formula & space group & system & theory & result \\
\hline
S & C2 & - & r2SCAN+rVV10 & elastic constant (C46) -0.2 GPa \\
HfZr3C2Te2 & P3m1 & - & r²SCAN & interband ε2 (3 eV) 9.6; interband ε2 (5 eV) 12 \\
α-Y$_{2}$NCl$_{3}$ & - & - & r²SCAN & bulk over shear modulus 2.19; longitudinal sound speed 5.25 km/s; transverse sound speed 2.80 km/s; mean sound speed 3.13 km/s; Debye temperature 333 K; minimum lattice thermal conductivity 0.77 W/(m K) \\
Ag$_{3}$BrF$_{5}$ & C2/m & - & r²SCAN & calculated band gap 0.0 eV \\
CaIn2F6 & C2/c & - & r²SCAN & energy above hull 30 meV/atom; cohesive energy 4.40 eV/atom; density 4.97 g/cm³ \\
FeAuO$_{4}$ & I4$_{1}$md & - & r2SCAN+U & electrons per atom (filled shells, Fe 3d) 5.6; band centre from the valence band top (filled shells, Fe 3d) -5.54 eV; electrons per atom (filled shells, Au 5d) 8.2; band centre from the valence band top (filled shells, Au 5d) -5.66 eV; electrons per atom (filled shells, O 2p) 4.9; band centre from the valence band top (filled shells, O 2p) -3.05 eV \\
Ni$_{3}$VSb$_{2}$(PO$_{4}$)$_{6}$ & R3 & - & r2SCAN+U & distance to the next valence band of its spin 0.27 eV \\
Y6Ir2Ge & Immm & 193Ir Mössbauer spectrum & r²SCAN & mean isomer shift against Ir metal 2.35 mm/s \\
Na$_{3}$Fe$_{2}$S$_{4}$ & Pnma & - & r²SCAN & elastic constant (C44) 16.1 GPa; elastic constant (C55) 13.3 GPa; elastic constant (C66) 15.9 GPa \\
Lu$_{2}$WO$_{6}$ & C2/c & - & r²SCAN & mean Bader charge (Lu) 2.26 e; mean Bader charge (W) 3.07 e; mean Bader charge (O) -1.26 e \\
Pu$_{7}$O$_{12}$ & R$\bar{3}$ & - & r2SCAN+U & volume 15 Å³/atom \\
C16H20S2 & C2221 & - & r2SCAN+rVV10 & nearest neighbours (C–H) 1.09 Å; nearest neighbours (C–C) 1.35 Å; nearest neighbours (C–S) 1.76 Å \\